Within r²SCAN+rVV10, K3SbS4 (I-43m) is found to have an E_hull of 6 meV atom⁻¹, an atomisation energy per atom of 3.31 eV/atom, a ρ of 2.72 g/cc and a ΔH_f (incl. SOC) of -1.071 eV/atom. C11H17N3O3 (Pc) was studied in r²SCAN+rVV10, where its E_hull equals 124 meV atom⁻¹, its atomisation energy per atom equals 4.65 eV/atom and its ρ equals 1.47 g/cc.